{"compound": "zinc-doped InSb (F-43m) with a dopant concentration of 4.5×10²⁰ atoms/cm³ (3.12% of the indium replaced)", "system": "periodically arranged neutral impurities, cell dimensions from r2SCAN+rVV10 for the undoped crystal, no spin-orbit interaction", "method": "TASK on r²SCAN geometries", "remark": "the same calculation in HSE06 missed its lab check", "computed Δ(EC − EV) on doping for the host-like band edges [eV]": 0.004}